Computed values

Task: estimate the r2SCAN+SOC result for the (10-10) face of TaAs [P6_3/mmc] (t_film = 11.6 Å).
Answer: average DOS within approximately ±0.2 eV of the Fermi level 0.522 states/eV per atom

Q: What does rev-vdW-DF2 give for Sr4S3 [R-3m]?
A: The average DOS within approximately ±0.2 eV of the Fermi level is 0.267 states/eV per atom.

Task: estimate the DFT (PBEsol) result for TaAu2Cu [P4/mmm].
Answer: average DOS within approximately ±0.2 eV of the Fermi level 0.532 states/eV per atom, ⟨v_F⟩ 6.454 10⁵ m/s, G_Hill 55.35 GPa, E_Hill 151.4 GPa, C11 242.5 GPa and C12 151.9 GPa

Q: What does hybrid DFT (HSE06) give for the (100) face of Ti7Rh [Immm] (t_film = 7.7 Å)?
A: The average DOS within approximately ±0.2 eV of the Fermi level is 0.698 states/eV per atom.

Task: estimate the HSE12 result for the (010) face of ZrTi4Ir [C2/m] (t_film = 9.0 Å).
Answer: average DOS within approximately ±0.2 eV of the Fermi level 0.497 states/eV per atom

Task: estimate the AM05 result for the (10-10) face of Ti6Ga2As [P-62m] (t_film = 18.1 Å).
Answer: average DOS within approximately ±0.2 eV of the Fermi level 1.028 states/eV per atom

Task: estimate the DFT (r2SCAN) result for Y3Pd2Ga3Ge [P-62m].
Answer: average DOS within approximately ±0.2 eV of the Fermi level 0.319 states/eV per atom

Q: What does hybrid DFT (HSE06) give for Mg3Y3CuZn2 [P-62m]?
A: The average DOS within approximately ±0.2 eV of the Fermi level is 0.620 states/eV per atom.